Calculated properties

With PBEsol on HSE06 geometries, we obtain for N on O's site next to Ti on Hf's site in HfO2 (Pca21) (charge 0, spin 1/2, on the O site with 3 Hf at a mean 2.10 Å, about C1 symmetry, nucleus: Hf with 6 O at 2.02 to 2.26 Å and 1 N at 2.26 Å, 2.26 Å from the atom with the most spin) (remark: hardly checked against measurements for such a metal; this charge is never the stable one; the electron may be partly the host's own; the isotropic part lacks core polarization) a ¹⁷⁷Hf isotropic hyperfine parameter a_iso of -12.4 MHz and a ¹⁷⁷Hf anisotropic hyperfine parameter b (A∥ = a + 2b) of -0.38 MHz.